PET-OMat-S (machine-learned potential) gives fluorite-type LaH2 (space group Fm-3m) (remark: without LO-TO splitting) a highest-frequency Γ mode without LO–TO splitting of 953 cm⁻¹.

GGA-PBE predicts that a sheet of TiPtSe4 (on the lattice of SnPtSe4) has a mean nearest-neighbour distance of 2.578 Å, a vertical height h between the lowest and highest atoms of 2.824 Å and an avg. NN distance at the Ti site (6 neighbors) of 2.628 Å.

LAK predicts that K2RbScCl6 (space group Fm-3m) has an E_form of -2.33 eV/atom.

LAK gives SnZrBa2O6 (space group Fm-3m, No. 225) (remark: doubtful: it includes the strain energy of another functional's geometry) an E_form of -3.13 eV/atom.

GGA-PBEsol predicts that Al3P2As (space group P3m1, No. 156) ((0001) in-plane biaxial strain of -3.6%) has a total (electronic + ionic) dielectric constant of 10.7.

GW (G0W0 from LDA) gives zinc-blende Si0.5Ge0.5 ((001) in-plane biaxial strain of +1%) a calculated lowest direct bandgap of 2.025 eV.

r2SCAN+SOC predicts that an isolated sheet of BiSn2PCl2 has an E_form of -0.36 eV/atom.

HSE06@PBE predicts that AlGa2P3 (space group I-4m2, No. 119) ((001) in-plane biaxial strain of -2.4%) has a calculated E_gap of 2.10 eV.

HSE06@PBE predicts that cadmium sulfite (space group P2_1/m, No. 11) has a calculated E_gap of 3.92 eV.

r²SCAN gives SnHfO4 (space group P-4m2, No. 115) an E_form of -2.80 eV/atom.

GGA-PBE gives AlGa2ScN4 (space group Cm, No. 8) a ρ_calc of 4.553 g/cm3, a mean nearest-neighbour distance of 1.952 Å, an a-axis length of 11.90 Å, a cell parameter along the b axis of 3.273 Å, a lattice parameter c of 5.666 Å and a conventional unit-cell parameter β of 117.9 deg.

GGA-PBE predicts that tetragonal rutile vanadium dioxide (+2.4% biaxial strain in (001), no Poisson relaxation) has a mean nearest-neighbour distance of 1.932 Å, a d_min(O–first shell) of 1.932 Å and a d_max from O to its first coordination shell of 2.010 Å.

r²SCAN predicts that Zr5PbBa4O15 (space group Cmmm, No. 65) (remark: doubtful) has a hole effective mass (harmonic mean over directions) of 1.379 m_0.

GGA-PBEsol predicts that InBPAs (space group P2221) has a ρ_calc of 5.128 g/cm3 and a mean nearest-neighbour distance of 2.200 Å.

PW91 gives ScZrTaV (space group Pmm2) a N(E) within ~0.2 eV of E_F of 1.050 states/eV per atom and a mean Fermi speed of 3.180 10⁵ m/s.

PET-OMat-S+D3(BJ) (machine-learned potential) gives Hf3ZrS5Se3 (space group Cm) a Hill-averaged shear modulus G_H of 27.08 GPa, an isotropic Young's modulus in the Voigt–Reuss–Hill (VRH) scheme of 66.02 GPa and a ν (Hill average) of 0.219.